{"compound": "hexagonal close-packed Ni", "method": "PBE", "electronic DOS in a window of about ±0.2 eV centered on the Fermi energy [states/eV per atom]": 2.091, "spin polarisation in the vicinity of the Fermi level [%]": -83.41, "G_H [GPa]": 77.64, "Young's modulus (Voigt–Reuss–Hill average) [GPa]": 205.6, "single-crystal elastic constant C11 [GPa]": 323.3, "single-crystal elastic constant C12 [GPa]": 141.6, "measured": "Ni (Fm-3m): shear modulus = 80 GPa, Young's modulus = 207 GPa"}
{"compound": "SnSiGe2O8", "space_group": "P-1", "system": "-0.5% biaxial strain in the (001) plane", "method": "PBEsol", "mean atomic volume [Å^3/atom]": 9.9}